Calculated properties

Crystal; Case; Theory; Remark; Incorporation energy at the lowest-energy site (relative to the isolated gas species, negative if bound, median of 5 supercells) [eV]
amorphous Y2O3; one N2 molecule; rev-vdW-DF2 on r2SCAN+rVV10 geometries; "not checked against measurements; a learned potential made the glass; in some cells counted from a lower form of the glass"; 0.34